Compound & System & Method & Remark & Result \\
\hline
gas-phase reaction InMe2(NHEt) → InMe2 + NHEt & - & PBE0-D3(BJ) & not checked against measurements & ΔH_diss(298 K) of the bond 275.4 kJ/mol; reaction entropy ΔSr (298 K, 1 bar) 174 J/(mol K) \\
gas-phase reaction B(NMe2)2 → B(NMe2) + NMe2 & - & ωB97M-V//PBE0-D3(BJ) & not checked against measurements & ΔH_diss(298 K) of the bond 310.1 kJ/mol; Gibbs free energy change of the reaction at 298 K and 1 bar 258 kJ/mol; Gibbs free energy change of the reaction at 500 K and 1 bar 222 kJ/mol; Gibbs free energy change of the reaction at 700 K and 1 bar 186 kJ/mol \\
gas-phase reaction InMe2(dmae) → InMe2 + dmae & dmae: 2-dimethylaminoethoxo & ωB97M-V//PBE0-D3(BJ) & not checked against measurements & ΔH_diss(298 K) of the bond 397.8 kJ/mol; Gibbs free energy change of the reaction at 298 K and 1 bar 336 kJ/mol; Gibbs free energy change of the reaction at 500 K and 1 bar 292 kJ/mol; Gibbs free energy change of the reaction at 700 K and 1 bar 250 kJ/mol \\
the gas-phase reaction WCl5 → WCl4 + Cl & - & ωB97M(2)//PBE0-D3(BJ) & spin-orbit coupling is treated only roughly & ΔH_diss(298 K) of the bond 270.4 kJ/mol \\
gas-phase reaction ZrI(OMe)3 → ZrI(OMe)2 + OMe & - & ωB97M-V//PBE0-D3(BJ) in PySCF & not checked against measurements & ΔH_diss(298 K) of the bond 469.9 kJ/mol \\
gas-phase reaction ZrCp2I2 → ZrCp2I + I & - & CCSD(T)//PBE0-D3(BJ) & not checked against measurements & ΔH_diss(298 K) of the bond 290.0 kJ/mol \\
gas-phase reaction ReCp(CO)2(OH2) → ReCp(CO)(OH2) + CO & - & PBE0-D3(BJ) & not checked against measurements & ΔH_diss(298 K) of the bond 280.4 kJ/mol; reaction entropy ΔSr (298 K, 1 bar) 166 J/(mol K) \\
gas-phase reaction AlH2 → AlH + H & - & r2SCAN-D4//PBE0-D3(BJ) & not checked against measurements & ΔH_diss(298 K) of the bond 230.5 kJ/mol \\
gas-phase reaction Co(dmamp)3 → Co(dmamp)2 + dmamp & dmamp: 1-dimethylamino-2-methyl-2-propoxo & r2SCAN-D4//PBE0-D3(BJ) & not checked against measurements; a ground state's spin is unsure & ΔH_diss(298 K) of the bond 144.9 kJ/mol \\
gas-phase reaction BCl2(OtBu) → BCl2 + OtBu & - & PBE0-D3(BJ) & not checked against measurements & ΔH_diss(298 K) of the bond 543.1 kJ/mol; reaction entropy ΔSr (298 K, 1 bar) 189 J/(mol K) \\
gas-phase reaction Fe(nacnac)2 → Fe(nacnac) + nacnac & nacnac: N,N'-dimethyl-2,4-pentanediiminato & ωB97M(2)//PBE0-D3(BJ) & not checked against measurements; a ground state's spin is unsure & ΔH_diss(298 K) of the bond 436.9 kJ/mol \\
gas-phase reaction SnCl3(NCO) → SnCl3 + NCO & - & PBE0-D3(BJ) & not checked against measurements & ΔH_diss(298 K) of the bond 331.1 kJ/mol; reaction entropy ΔSr (298 K, 1 bar) 155 J/(mol K) \\
gas-phase reaction Si(GeH3)F3 → SiF3 + GeH3 & - & ωB97M(2)//PBE0-D3(BJ) & - & ΔH_diss(298 K) of the bond 332.6 kJ/mol \\
gas-phase reaction ZrF4(NHMe2) → ZrF4 + HNMe2 & - & ωB97M(2)//PBE0-D3(BJ) & not checked against measurements & ΔH_diss(298 K) of the bond 111.5 kJ/mol \\
gas-phase reaction Ti(vinyl)4 → Ti(vinyl)3 + vinyl & - & r2SCAN-D4//PBE0-D3(BJ) & not checked against measurements & ΔH_diss(298 K) of the bond 244.5 kJ/mol \\
gas-phase reaction GeCl3I → GeCl2I + Cl & - & PBE0-D3(BJ) & - & ΔH_diss(298 K) of the bond 350.6 kJ/mol; reaction entropy ΔSr (298 K, 1 bar) 151 J/(mol K) \\